triclinic SnS6 [P-1]
functional: r2SCAN+rVV10
magnetic moment per atom: 0.00 Bohr magnetons per atom

monoclinic TiWN3 [C2/c]
functional: r2SCAN meta-GGA
magnetic moment per atom: 0.00 Bohr magnetons per atom

monoclinic BaSrTiF6 [P2/c]
functional: r2SCAN+U
magnetic moment per atom: 0.00 Bohr magnetons per atom

triclinic LaVS4 [P1]
functional: r2SCAN+rVV10
magnetic moment per atom: 0.00 Bohr magnetons per atom

monoclinic CuMgCoO3 [C2]
functional: r2SCAN+U
magnetic moment per atom: 0.00 Bohr magnetons per atom

orthorhombic ZnGa2SiN4 [Cmc21]
functional: r2SCAN meta-GGA
magnetic moment per atom: 0.00 Bohr magnetons per atom

MnO [I-4m2]
functional: r2SCAN+U
magnetic moment per atom: 0.00 Bohr magnetons per atom

tetragonal NiAl3SiN5 [P42mc]
functional: r2SCAN meta-GGA
magnetic moment per atom: 0.00 Bohr magnetons per atom

Ag2InAlO4 [Pbcm]
functional: r2SCAN meta-GGA
magnetic moment per atom: 0.00 Bohr magnetons per atom

K4CdAsP [P21/m]
functional: r2SCAN meta-GGA
magnetic moment per atom: 0.00 Bohr magnetons per atom

monoclinic Cu4CrSe5 [P2/m]
functional: r2SCAN+rVV10
remark: the magnetic order is undecided
magnetic moment per atom: 0.29 Bohr magnetons per atom

IrP2 [P21/c]
functional: r2SCAN+rVV10
magnetic moment per atom: 0.00 Bohr magnetons per atom

YAu4P2F [P1]
functional: r2SCAN+rVV10
magnetic moment per atom: 0.00 Bohr magnetons per atom

CuTiS2 [P3m1]
functional: r2SCAN meta-GGA
magnetic moment per atom: 0.25 Bohr magnetons per atom

cubic In2Ge2O7 [Fd-3m]
functional: r2SCAN meta-GGA
magnetic moment per atom: 0.00 Bohr magnetons per atom

InRhTiO5 [P21/c]
functional: r2SCAN meta-GGA
magnetic moment per atom: 0.00 Bohr magnetons per atom

PtAlNbO6 [P-421m]
functional: r2SCAN meta-GGA
magnetic moment per atom: 0.00 Bohr magnetons per atom

Mn2SnSb [Pnma]
functional: r2SCAN meta-GGA
magnetic moment per atom: 1.73 Bohr magnetons per atom

monoclinic Ti3SiO6 [P21/m]
functional: r2SCAN+U
magnetic moment per atom: 0.00 Bohr magnetons per atom

cubic Ta7Si [Im-3m]
functional: r2SCAN meta-GGA
magnetic moment per atom: 0.00 Bohr magnetons per atom

monoclinic RuNF2 [C2/c]
functional: r2SCAN+rVV10
remark: the magnetic order is undecided
magnetic moment per atom: 0.06 Bohr magnetons per atom

WCu3As4 [P2/m]
functional: r2SCAN+rVV10
magnetic moment per atom: 0.00 Bohr magnetons per atom

orthorhombic La2MoO6 [Ccce]
functional: r2SCAN meta-GGA
magnetic moment per atom: 0.00 Bohr magnetons per atom

tetragonal Hg2AsBr [I-42d]
functional: r2SCAN+rVV10
magnetic moment per atom: 0.00 Bohr magnetons per atom

hexagonal ThSe2 [P-62m]
functional: r2SCAN meta-GGA
magnetic moment per atom: 0.00 Bohr magnetons per atom

orthorhombic SrV3NSe4 [Amm2]
functional: r2SCAN meta-GGA
magnetic moment per atom: 0.00 Bohr magnetons per atom

tetragonal Lu2RuO6 [I41/acd]
functional: r2SCAN meta-GGA
magnetic moment per atom: 0.00 Bohr magnetons per atom

tetragonal BaAgInP2 [I-4m2]
functional: HSEsol
magnetic moment per atom: 0.00 Bohr magnetons per atom

Co3B2 [P63/mmc]
functional: r2SCAN meta-GGA
magnetic moment per atom: 0.00 Bohr magnetons per atom

cubic Mn2WO4 [Fd-3m]
functional: r2SCAN+U
magnetic moment per atom: 1.14 Bohr magnetons per atom

RuSi2O7 [P2]
functional: r2SCAN+rVV10
magnetic moment per atom: 0.00 Bohr magnetons per atom

rhombohedral Fe2ScMoO6 [R3]
functional: r2SCAN+U
magnetic moment per atom: 0.00 Bohr magnetons per atom